Computed values

CsH2PO4 (P21/m), -3% uniaxial strain along [001] by r²SCAN => longest distance from P to its first shell of neighbours 1.580 Å, mean transverse strain 0.898 %